At the LAK level, CaTiB$_{4}$C$_{4}$ (P4/m) (-3% equibiaxial strain in (001)) shows a DOS near E$_{F}$ (about ±0.2 eV) of 0.131 states/eV per atom.

At the PBEsol level, SrHg$_{2}$Si$_{2}$ (Imm2) ((001) in-plane biaxial strain of +2.4%, no out-of-plane cell relaxation) shows a DOS near E$_{F}$ (about ±0.2 eV) of 0.335 states/eV per atom.

According to optB86b-vdW, Na (Im-3m) has a DOS near E$_{F}$ (about ±0.2 eV) of 0.458 states/eV per atom, a ⟨v$_{F}$⟩ of 10.71 10⁵ m/s, a Voigt–Reuss–Hill shear modulus of 2.69 GPa, a Young's modulus E in the Hill approximation of 7.22 GPa, a C11 of 8.52 GPa and a C12 of 7.18 GPa. Experiment gives Na (Im-3m) a shear modulus of 2.53 GPa, a Young's modulus of 6.8 GPa (bcc, 298 K), a C11 of 7.3 GPa (cubic, single crystal, 298 K, adiabatic) and a C12 of 6.2 GPa (single crystal, 298 K, adiabatic).

According to r2SCAN, CaCuP (P6$_{3}$/mmc) (-1% equibiaxial strain in (0001)) has a DOS near E$_{F}$ (about ±0.2 eV) of 0.128 states/eV per atom, a strain energy E$_{s}$ of 2.798 meV per atom and an avg. in-plane stress (+ = tension) of -2.233 GPa.

According to LDA, TiTaO$_{4}$ (Cmmm) (-0.5% equibiaxial strain in (100)) has a DOS near E$_{F}$ (about ±0.2 eV) of 0.602 states/eV per atom and a largest on-site spin moment of 0.000 μB.

According to PBEsol, Mn$_{2}$Fe$_{2}$PdNi$_{3}$ (P4mm) (+1.5% uniaxial strain parallel to [001]) has a DOS near E$_{F}$ (about ±0.2 eV) of 0.800 states/eV per atom, a spin polarisation near the Fermi level of -35.51 %, a largest on-site spin moment of 3.403 μB, a strain energy E$_{s}$ of 0.746 meV per atom and an applied uniaxial stress (σ > 0 for tension) of 1.471 GPa.

According to r2SCAN, LiGaHf$_{2}$O$_{6}$ (P4/mmm) (cell parameters taken from LiGaTi$_{2}$O$_{6}$) has a DOS near E$_{F}$ (about ±0.2 eV) of 0.255 states/eV per atom.

According to PBEsol, VTaC$_{2}$ (R$\bar{3}$m) has a DOS near E$_{F}$ (about ±0.2 eV) of 0.477 states/eV per atom.

At the vdW-DF-C09 level, LaAg (Pm-3m) shows a DOS near E$_{F}$ (about ±0.2 eV) of 1.062 states/eV per atom and a ⟨v$_{F}$⟩ of 4.806 10⁵ m/s.

According to RPBE, Rb4CuPBr3 (P-6m2) (at 2 GPa) has a DOS near E$_{F}$ (about ±0.2 eV) of 0.242 states/eV per atom and a largest on-site spin moment of 0.000 μB.

According to SCAN, AgCo$_{2}$Sn (F$\bar{4}$3m) has a DOS near E$_{F}$ (about ±0.2 eV) of 1.033 states/eV per atom, a ⟨v$_{F}$⟩ of 2.884 10⁵ m/s, a spin polarisation near the Fermi level of -74.73 % and a largest on-site spin moment of 1.852 μB.

At the PBEsol level, TiNbS$_{4}$ (R$\bar{3}$m) shows a DOS near E$_{F}$ (about ±0.2 eV) of 0.597 states/eV per atom.